Simulation summary

compound, case, functional, effective coordination number of praseodymium, mean bond distance of Pr to its bonded neighbours [Å], effective coordination number of zirconium, mean bond distance of Zr to its bonded neighbours [Å], effective coordination number of oxygen, mean bond distance of O to its bonded neighbours [Å]
"Pr:ZrO2 in the antipolar Pbca phase, 6.25 cation% Pr, with compensating V_O on 1.56% of O sites", "no applied stress, one SQS realization with cell contents Zr30Pr2O63", r2SCAN+rVV10, 6.5, 2.361, 6.7, 2.148, 3.4, 2.152